1. α-Al2O3 (R-3c), C on Al's site next to La on Al's site, charge +2, spin 1/2, about C1 symmetry: PBEsol on HSE06 geometries sum of Al atomic spin populations 0.01 electrons, sum of C atomic spin populations 0.00 electrons, sum of La atomic spin populations 0.05 electrons, sum of O atomic spin populations 0.94 electrons